crystal	space group	functional	theoretical band gap [eV]
tetragonal RbHgClF2	P4/mmm	HSE	1.68